First-principles data

[r²SCAN+rVV10] H-covered Si(001)-2×1, gain peak (mostly the Si-H stretch of SiH bonded to two Si and Sn) in the infrared difference spectrum (after less before, reacting groups only, field normal to the surface, 20 cm-1 line width) of the step H* + H* → H2(g) (at neighbouring atoms of two dimers in one row (Si-H and Sn-H)), 2.4 nm² cell (remark: the product may have lower forms): harmonic frequency = 2134 cm^-1
[rev-vdW-DF2] Q³ α-cristobalite SiO2(101) surface (4.9 SiOH nm⁻²), band of the bend of OH bonded to Ta (mixed with the torsion of OH bonded to Ta; Ta-O stretch of OH bonded to Ta; the highest in wavenumber of 3 such; one mode per cell) at the reacting site before the step Ta-O-H* + HfCl4 → Ta-O-HfCl3* + HCl (earlier: TaCl5 binds at O-H and loses Cl as HCl, then H2O replaces the grafted group's Cl with OH, releasing HCl (four times)), cell covering 1.6 square nanometres (remark: such values missed their lab check in r2SCAN+rVV10): harmonic frequency = 792 cm^-1
[PBEsol at r²SCAN's lattice] monoclinic HfO2 in P21/c, S on O's site next to Ti on Hf's site, charge +4, at a 3-fold site of O, C1 symmetry, local vibrational mode: the 2nd highest of 2, mainly a stretch of O-S (remark: its lab check passed, but had no case like this; may lie within the host's longitudinal optical band): harmonic vibrational frequency = 839 cm^-1
[r²SCAN+rVV10] Ru(0001), with a quarter layer of O in hcp hollows (2×2), band of the bend of CH bonded to two C and Pt (mixed with the C-C stretch of CH bonded to two C and Pt; rock of CH3 bonded to C; the 4th highest in wavenumber of 7 such; one mode per cell) at the reacting site after the step Pt(MeCp)Me3 → Pt(MeCp)Me2* + Me*, 1.0 nm² cell (remark: such values missed their lab check in r2SCAN+rVV10; the product may have lower forms): harmonic frequency = 1009 cm^-1
[GGA-PBEsol] (0001)-oriented β-Si3N4 with 6.0 NH2 and 6.0 NH surface species per nm², band of the N-H stretch of hydrogen-bonded NH2 bonded to Hf and Si (one mode per cell) at the reacting site before the step N-HfCl(NH2)2* + NH3 → N-Hf(NH2)3* + HCl (earlier: HfCl4 binds at N-H and loses Cl as HCl, then NH3 replaces the grafted group's Cl with NH2, releasing HCl (twice)), cell covering 1.5 square nanometres (remark: such values missed their lab check in r2SCAN+rVV10): harmonic frequency = 2963 cm^-1
[PBEsol at r²SCAN's lattice] InP (indium phosphide), sulfur–phosphorus defect pair (S_{P}–P_{In}), charge +1, C3v symmetry, local vibrational mode: the highest of 6 found about its light atoms, 2-fold degenerate (remark: further local modes may be missing): harmonic vibrational frequency (64-site supercell, single k-point) = 375 cm^-1
[RPBE] Ge (germanium), silicon–boron defect pair (Si_{Ge}–B_{Ge}), at the measured lattice, charge -1, C3v symmetry, local vibrational mode: the 2nd highest of 4, 2-fold degenerate: harmonic vibrational frequency (64-site supercell, single k-point) = 550 cm^-1
[r²SCAN] 4H-silicon carbide, titanium–magnesium defect pair (Ti_{Si}–Mg_{Si}), 4H polytype, charge -2, C1 symmetry, local vibrational mode: the 5th highest of 5, mostly of atoms other than the defect's Mg, in a phonon gap (remark: its lab check passed, but had no case like this): harmonic vibrational frequency = 679 cm^-1, harmonic wavenumber ν̃ of the ²⁶Mg-labelled defect (²⁶Mg replacing ²⁴Mg) = 678 cm^-1, wavenumber ν̃ in the harmonic approximation (C-13 rather than C-12 at a site 2.08 Å away from the defect's Mg) = 663 cm^-1
[GGA-PBEsol] bare W(110), band of the bend of CH bonded to two C and W (the lower in wavenumber of 2 such; 2 modes per cell) at the reacting site after the step RuCp2 → Ru(C5H5)* + C5H5*, 1.1 nm² cell (remark: such values missed their lab check in r2SCAN+rVV10; the product may have lower forms): intensity-weighted ⟨ν̃_harm⟩ = 689 cm^-1
[r²SCAN+rVV10] bare Ta(110), band of the bend of CH bonded to two C and two Ta (mixed with the bend of CH bonded to two C and Ta; C-C stretch of CH bonded to two C and Ta; the 4th highest in wavenumber of 9 such; 2 modes per cell) at the reacting site after the step RuCp2 → Ru(C5H5)* + C5H5*, 1.2 nm² cell (remark: such values missed their lab check in r2SCAN+rVV10; the product may have lower forms): intensity-weighted ⟨ν̃_harm⟩ = 1017 cm^-1
[r²SCAN] monoclinic zirconium dioxide in P2_1/c, No. 14, yttrium–carbon defect pair (Y_{Zr}–C_{O}), charge +3, at a 3-fold site of O, C1 symmetry, local vibrational mode: the 3rd highest of 3 (remark: its lab check passed, but had no case like this): harmonic vibrational frequency = 859 cm^-1, harmonic wavenumber ν̃ with the defect's carbon-12 atom replaced by carbon-13 = 854 cm^-1
[r²SCAN+rVV10] bare Mo(110) surface, band of the antisymmetric deformation of CH3 bonded to Al and Mo (the higher in wavenumber of 2 such; one mode per cell) at the reacting site after the step AlHMe2 → AlMe2* + H*, cell covering 1.1 square nanometres (remark: such values missed their lab check in r2SCAN+rVV10; the product may have lower forms): harmonic frequency = 1417 cm^-1, harmonic frequency with H replaced by D = 1028 cm^-1
[GGA-PBEsol] bare Co(0001), band of the symmetric Co-N stretch of NH bonded to C and two Co (mixed with the motion of the slab's own bonds; one mode per cell) at the reacting site after the step aniline → NHPh* + H* (aniline dissociates at a bond to H), 0.8 nm² cell (remark: such values missed their lab check in r2SCAN+rVV10; the product may have lower forms): harmonic frequency = 349 cm^-1
[HSE06 at r²SCAN's lattice] wurtzite GaN in P63mc, Mn on Ga's site next to P on N's site, charge +2, C3v symmetry, local vibrational mode: the 2nd highest of 2, 2-fold degenerate, in a phonon gap (remark: its lab check passed, but had no case like this): harmonic vibrational frequency = 422 cm^-1
[RPBE at r²SCAN's lattice] wurtzite AlN in P63mc, B on Al's site next to Mg on Al's site, charge +1, Cs symmetry, local vibrational mode: the highest of 2, mainly a stretch of N-B: harmonic vibrational frequency = 1050 cm^-1
[r²SCAN] c-indium(III) oxide, titanium–silicon defect pair (Ti_{In}–Si_{In}), charge +2, C1 symmetry, further mode above the host's phonon bands: the only one, largest on an O with 3 In as neighbours: harmonic vibrational frequency = 669 cm^-1
[r²SCAN+rVV10] α-Al2O3(0001) (hydroxylated, bridging OH: 15.3 nm⁻²), loss peak (mostly the O-H stretch of hydrogen-bonded OH bonded to two Al) in the infrared difference spectrum (after less before, reacting groups only, field normal to the surface, 20 cm-1 line width) of the step O-H* + (O)2MoF4* → (O)3MoF3* + HF (earlier: MoF6 binds at O-H and loses F as HF, then the grafted group loses F as HF to another O-H), cell covering 1.4 square nanometres (remark: such values missed their lab check in r2SCAN+rVV10; the product may have lower forms): harmonic frequency = 3661 cm^-1
[rev-vdW-DF2] O/Ir(111) at θ = 1/4 ML, fcc hollow sites, (2×2), band of the skeletal bend at CH bonded to two C and Ir (mixed with the skeletal bend at Ir bonded to two C and 9 Ir; bend of CH bonded to two C and Ir; the highest in wavenumber of 4 such; 2 modes per cell) at the reacting site after the step RuCp2 → Ru(C5H5)* + C5H5*, cell covering 1.0 square nanometres (remark: such values missed their lab check in r2SCAN+rVV10; the product may have lower forms): intensity-weighted ⟨ν̃_harm⟩ = 760 cm^-1
[GGA-PBEsol] amorphous InGaZnO4 surface model (OH coverage = 6.9 nm⁻²), band of the bend of OH bonded to Ga and In (the 4th highest in wavenumber of 4 such; one mode per cell) at the reacting site before the step O-H* + MoO2Cl2 → O-MoO2Cl* + HCl, cell covering 1.2 square nanometres (remark: such values missed their lab check in r2SCAN+rVV10; one small patch, and a learned potential made the glass; less sure, as it couples to atoms that were held): harmonic frequency = 406 cm^-1
[GGA-PBEsol] 2H-MoS2 in P63/mmc, C on S's site next to N on S's site, 2H polytype, at the measured lattice, charge -1, C3v symmetry, local vibrational mode: the 2nd highest of 4, shared by the defect's C and N: harmonic vibrational frequency = 750 cm^-1
[r²SCAN] CuAu-type In0.5Ga0.5As, hydrogen–sulfur defect pair (H_{i}–S_{As}), In and Ga in alternate (001) planes (the real alloy is mostly random), charge 0, Cs symmetry, local vibrational mode: the highest of 5, mainly a stretch of Ga-H: harmonic vibrational frequency = 1700 cm^-1, harmonic vibrational frequency (64-site supercell, single k-point) = 1700 cm^-1, wavenumber ν̃ in the harmonic approximation for ²H on the defect's H site = 1209 cm^-1
[r²SCAN+rVV10] bare Rh(111) surface, band of the up-and-down vibration of H bonded to three Rh (one mode per cell) at the reacting site before the step Me* + H* → CH4 (earlier: CH4 dissociates at a bond to H), cell covering 1.0 square nanometres (remark: such values missed their lab check in r2SCAN+rVV10): harmonic frequency = 1130 cm^-1, harmonic frequency with H replaced by D = 801 cm^-1
[r²SCAN+rVV10] bare (100) facet of MgO, gain peak (mostly the umbrella of CH3 bonded to N) in the infrared difference spectrum (after less before, reacting groups only, field normal to the surface, 20 cm-1 line width) of the step SiMe3(NMe2) → SiMe3* + NMe2*, cell covering 1.4 square nanometres (remark: such values missed their lab check in r2SCAN+rVV10; the product may have lower forms): harmonic frequency = 1429 cm^-1
[rev-vdW-DF2] bare wurtzite-type ZnO(10-10), band of the antisymmetric Zn-O stretch of O bonded to Mo and three Zn (mixed with the antisymmetric Mo-O stretch of O bonded to Mo and three Zn; the higher in wavenumber of 2 such; one mode per cell) at the reacting site after the step MoO2Cl2 → MoO2Cl* + Cl*, cell covering 1.3 square nanometres (remark: such values missed their lab check in r2SCAN+rVV10; the product may have lower forms; less sure, as it couples to atoms that were held): harmonic frequency = 469 cm^-1
[r²SCAN+rVV10] bare Al(111), band of the Al-F stretch of F bonded to Al and Mo (the lower in wavenumber of 2 such; 3 modes per cell) at the reacting site after the step MoF6 → MoF5* + F*, 1.1 nm² cell (remark: such values missed their lab check in r2SCAN+rVV10; the product may have lower forms): intensity-weighted ⟨ν̃_harm⟩ = 510 cm^-1
[r²SCAN] diamond (carbon), magnesium–boron defect pair (Mg_{C}–B_{C}), charge 0, Cs but nearly C3v symmetry, local vibrational mode: the highest of 2, mainly a stretch of C-B: harmonic vibrational frequency = 1400 cm^-1, mode wavenumber in the harmonic approximation (defect B as B-10 rather than B-11) = 1424 cm^-1, wavenumber ν̃ in the harmonic approximation (C-13 rather than C-12 at a site 1.51 Å away from the defect's B) = 1386 cm^-1